Compound  Symmetry  Case  Theory  Remark  Result  experiment
Pd3B(001) surface  Pnma  thickness t = 9.7 Å  r2SCAN+rVV10  -  calculated band gap 0.00 eV  bulk Pd3B (Pnma): band gap 0 eV (metallic, no gap)
In2AlGaTe4  P3m1  -  MACE-MPA-0+D3(BJ) (machine-learned potential)  -  bulk modulus 23 GPa  -
Al6GaN7  R3m  Hg atom occupying an Al lattice site (site 4 of 6), doped with 5.56% mercury  LDA  doubtful: the moment doesn't fit the electron count, so bands are partly filled on this k-mesh  calculated widest gap near the Fermi level 2.819 eV; calculated gap between filled and empty levels 0.000 eV  -
Nb2AsP(010) surface  Imm2  thickness t = 3.4 Å  PBEsol  -  surface energy 2.12 J/m²  -